{"compound": "pseudomorphic platinum on silver (100)", "system": "3 monolayers", "method": "r2SCAN+rVV10", "work function, φ [eV]": 5.74, "shortest bond from the contact layer to a substrate Ag atom [Å]": 2.84, "first-layer Bader charge per atom [e]": -0.16, "absolute Hirshfeld spin moment per atom of the top layer [μ_B]": 0.35, "d-band center (εd) of the topmost layer relative to EF [eV]": -2.17}